DFT results

| Crystal | System | Method | Remark | Result |
|---|---|---|---|---|
| bimolecular gas-phase O-transfer step from MoCl4 + N2O to MoOCl4 + N2 | - | ωB97M-V//ωB97X-D3(BJ) | this method missed its lab check on activation energies | activation enthalpy at 298 K (from separated reactants, triplet path) 149.1 kJ/mol |
| gas-phase reaction SeCl2 + NH3 → SeCl(NH2) + HCl | - | CCSD(T)//PBE0-D3(BJ) | not checked against measurements; the barrier from the reactants' complex may be much higher | activation enthalpy at 298 K (one step, from separated reactants) 14.0 kJ/mol |
| gas-phase reaction BCl2(OEt) → BHCl2 + MeCHO | - | ωB97M(2)//PBE0-D3(BJ) | not checked against measurements | activation enthalpy at 298 K (one step) 239.5 kJ/mol |
| gas-phase reaction Si(CH3)3(OCH3) + cyclo[NHSiH2NHSiH2] → Si(CH3)3(cyclo[NSiH2NHSiH2]) + CH3OH | second reactant: a molecular model of a silazane ring of two Si; surface modeled: silicon nitride | r2SCAN-D4//ωB97X-D3(BJ) | not checked against measurements; a structure keeps a stray imaginary mode | activation enthalpy at 298 K (from separated reactants, singlet path) 138.2 kJ/mol |
| gas-phase oxidative addition Rh(MeCp) + H2O → RhH(MeCp)(OH) | - | r2SCAN-D4//ωB97X-D3(BJ) | the same calculation in ωB97M-V missed its lab check on activation energies | activation enthalpy at 298 K (from separated reactants, singlet path) -21.6 kJ/mol |
| gas-phase reaction CoHCl → Co + HCl | - | ωB97M-V//PBE0-D3(BJ) | not checked against measurements | activation enthalpy at 298 K (one step) 223.7 kJ/mol; Gibbs energy of activation at 298 K and 1 bar (one step) 220 kJ/mol; Gibbs energy of activation at 500 K and 1 bar (one step) 219 kJ/mol; Gibbs energy of activation at 700 K and 1 bar (one step) 220 kJ/mol |
| gas-phase reaction BEtCl2 → BHCl2 + C2H4 | - | CCSD(T)//PBE0-D3(BJ) | the same calculation in ωB97M-V missed its lab check | activation enthalpy at 298 K (one step) 186.0 kJ/mol |
| the gas-phase reaction TiCl4 + cyclo[CH2SiH2CH2SiH2] → Ti(CH2SiH2CH2SiH2Cl)Cl3 | second reactant: a molecular model of a carbosilane ring of two Si; surface modeled: a low-k organosilicate | r2SCAN-D4//ωB97X-D3(BJ) | not checked against measurements; another of the model's groups binds in the highest saddle, which may lie too low | activation enthalpy at 298 K (from separated reactants, singlet path) 125.6 kJ/mol |
| gas-phase ligand exchange between CrO2Cl2 and AlH3 to form CrH(O)2Cl and AlH2Cl | - | ωB97M-V//ωB97X-D3(BJ) | not checked against measurements | activation enthalpy at 298 K (from separated reactants, singlet path) -15.8 kJ/mol |
| gas-phase reaction Bi(OEt)3 + H2O → Bi(OH)(OEt)2 + EtOH | - | CCSD(T)//PBE0-D3(BJ) | not checked against measurements; the barrier from the reactants' complex may be much higher | activation enthalpy at 298 K (one step, from separated reactants) 18.6 kJ/mol |
| gas-phase reaction AlEt2Cl + H2O → AlEtCl(OH) + C2H6 | - | CCSD(T)//PBE0-D3(BJ) | not checked against measurements; the reactants first form a complex; the barrier from the reactants' complex may be much higher | activation enthalpy at 298 K (one step, from separated reactants) -11.4 kJ/mol |
| gas-phase reaction SnH3(CF3) → SnH2 + CHF3 | - | r2SCAN-D4//PBE0-D3(BJ) | not checked against measurements | activation enthalpy at 298 K (one step) 202.3 kJ/mol |
| gas-phase reaction W(NMe2)6 + H2O → W(NMe2)5(OH) + HNMe2 | - | ωB97M(2)//PBE0-D3(BJ) | not checked against measurements; the barrier from the reactants' complex may be much higher | activation enthalpy at 298 K (one step, from separated reactants) 191.6 kJ/mol |
| gas-phase reaction Ti(NHMe)(NMe2)3 → TiH(NMe2)3 + HN=CH2 | - | CCSD(T)//PBE0-D3(BJ) | not checked against measurements | activation enthalpy at 298 K (one step) 199.4 kJ/mol |
| the gas-phase reaction Ge2H6 → GeH(GeH3) + H2 | - | CCSD(T)//PBE0-D3(BJ) | the same calculation in ωB97M-V missed its lab check | activation enthalpy at 298 K (one step) 188.5 kJ/mol |
| the gas-phase protolysis SiH3CH3 + HCl → SiH3Cl + CH4 | - | PW6B95-D3(BJ)//ωB97X-D3(BJ) | the same calculation in ωB97M-V missed its lab check on activation energies | activation enthalpy at 298 K (from separated reactants, singlet path) 160.2 kJ/mol |
| gas-phase reaction Sc(NEtMe)3 → ScH(NEtMe)2 + MeN=CHMe | - | CCSD(T)//PBE0-D3(BJ) | not checked against measurements; the saddle lies below the separated products | activation enthalpy at 298 K (one step) 91.0 kJ/mol |
| gas-phase reaction Si(OMe)3(OtBu) → Si(OH)(OMe)3 + Me2C=CH2 | - | ωB97M(2)//PBE0-D3(BJ) | not checked against measurements | activation enthalpy at 298 K (one step) 230.3 kJ/mol |
| silyl-transfer reaction SiH2Cl2 + Si2H6 → SiH3SiHCl2 + SiH4 in the gas phase | - | PBE0-D3(BJ)//ωB97X-D3(BJ) | not checked against measurements | activation enthalpy at 298 K (from separated reactants, singlet path) 222.9 kJ/mol |
| gas-phase reaction AlHMe2 + HF → AlMe2F + H2 | - | CCSD(T)//ωB97M-V | not checked against measurements; the reactants first form a complex; the barrier from the reactants' complex may be much higher | activation enthalpy at 298 K (one step, from separated reactants) -34.0 kJ/mol |
| gas-phase reaction Sn(OiPr)4 + HF → SnF(OiPr)3 + iPrOH | - | ωB97M-V//PBE0-D3(BJ) | not checked against measurements; the saddle lies below the separated products; the reactants first form a complex; the barrier from the reactants' complex may be much higher | activation enthalpy at 298 K (one step, from separated reactants) -30.6 kJ/mol; Gibbs energy of activation at 298 K and 1 bar (one step, from separated reactants) 10 kJ/mol; Gibbs energy of activation at 500 K and 1 bar (one step, from separated reactants) 38 kJ/mol; Gibbs energy of activation at 700 K and 1 bar (one step, from separated reactants) 66 kJ/mol |
| the gas-phase reaction InH2(OMe) → InH + MeOH | - | r2SCAN-D4//PBE0-D3(BJ) | not checked against measurements | activation enthalpy at 298 K (one step) 161.5 kJ/mol |
| gas-phase reaction Al(N(CH3)2)2(acac) → Al(CH3C(O)CHC(CH2)O)(N(CH3)2) + HN(CH3)2 | acac: acetylacetonate | ωB97M(2)//PBE0-D3(BJ) | the same calculation in ωB97M-V missed its lab check on main-group barriers; the saddle lies below the separated products | activation enthalpy at 298 K (one step) 125.7 kJ/mol |
| silyl-transfer reaction MoCl4 + SiHCl3 → Mo(SiCl3)Cl3 + HCl in the gas phase | - | ωB97M-V//ωB97X-D3(BJ) (ωB97X-V for some structures) | not checked against measurements | activation enthalpy at 298 K (from separated reactants, triplet path) 159.0 kJ/mol |
| the gas-phase reaction Ge(NMe2)4 + NH3 → Ge(NH2)(NMe2)3 + HNMe2 | - | ωB97M(2)//PBE0-D3(BJ) | not checked against measurements; the barrier from the reactants' complex may be much higher | activation enthalpy at 298 K (one step, from separated reactants) 125.8 kJ/mol |
| gas-phase reaction Sn(nPr)Cl3 → SnHCl3 + propene | - | ωB97M(2)//PBE0-D3(BJ) | not checked against measurements | activation enthalpy at 298 K (one step) 292.2 kJ/mol |
| gas-phase protolysis Ir(MeCp)(cod) + HCOOH → Ir(HCOO)(cod) + MeCpH | MeCpH: 1-methylcyclopentadiene, cod: 1,5-cyclooctadiene | ωB97M-V//ωB97X-D3(BJ) | this method missed its lab check on activation energies; part of the path wasn't followed, so the barrier may be higher | activation enthalpy at 298 K (from separated reactants, singlet path) 116.4 kJ/mol |
| gas-phase reaction Be(NMe2)2 → BeH(NMe2) + MeN=CH2 | - | ωB97M-V//PBE0-D3(BJ) | not checked against measurements; the saddle lies below the separated products | activation enthalpy at 298 K (one step) 168.1 kJ/mol; Gibbs energy of activation at 298 K and 1 bar (one step) 166 kJ/mol; Gibbs energy of activation at 500 K and 1 bar (one step) 164 kJ/mol; Gibbs energy of activation at 700 K and 1 bar (one step) 162 kJ/mol |
| vapor-phase conversion of RhCl(PF3) into RhH(NH2)Cl(PF3) via NH3 oxidative addition | - | ωB97M-V//ωB97X-D3(BJ) | this method missed its lab check on activation energies | activation enthalpy at 298 K (from separated reactants, singlet path) 18.6 kJ/mol |
| gas-phase reaction Y(EtCp)3 + NH3 → Y(EtCp)2(NH2) + EtCpH | - | ωB97M(2)//PBE0-D3(BJ) | not checked against measurements; the saddle lies below the separated products; the barrier from the reactants' complex may be much higher | activation enthalpy at 298 K (one step, from separated reactants) 64.8 kJ/mol |
| gas-phase ligand exchange between Ga(CH3)3 and SiCl4 to form Ga(CH3)2Cl and SiCl3CH3 | - | PW6B95-D3(BJ)//ωB97X-D3(BJ) | not checked against measurements | activation enthalpy at 298 K (from separated reactants, singlet path) 96.5 kJ/mol |
| gas-phase reaction BMe2(NHiPr) → BHMe2 + HN=CMe2 | - | ωB97M(2)//PBE0-D3(BJ) | not checked against measurements | activation enthalpy at 298 K (one step) 219.8 kJ/mol |